Computed values

Formula  Symmetry  Case  Functional  Remark  Separation between cerium and its 5th closest neighboring oxygen atom [Å]  Ce–O stretching force constant for the 5th nearest O atom [eV/Å²]
rhombohedral ZnInGaO4  #160  Ce_Zn, ordered host, defect in charge state +2  DFT (PBEsol)  its small supercell probably lowers the symmetry  2.43  2.7